Crystal	Space group	Case	Functional	Remark	Result
Ag3Al2GaSe6	C2	-	r²SCAN	-	average distance from Al to its 4 nearest neighbors 2.415 angstrom; average distance from Ga to its 4 nearest neighbors 2.436 angstrom
CrN2	P63/mmc	-	optB88-vdW+U	without LO-TO splitting	maximum zone-center phonon frequency (no LO-TO splitting) 1152 1/cm
CdAt3	C2	-	PET-MAD-S 1.6 (machine-learned potential)	-	G_VRH 4.42 GPa; Young's modulus (Voigt–Reuss–Hill average) 11.19 GPa; Voigt-Reuss-Hill Poisson ratio ν_VRH 0.265; longitudinal acoustic velocity (polycrystalline average) 1.442 km s⁻¹; isotropic aggregate V_S 0.815 km s⁻¹; Debye temperature from elastic wave velocities 75.15 K
HfZrMo2Si2	Cm	on the lattice of HfZrTa2Si2	PBEsol	-	calculated bandgap 0.00 eV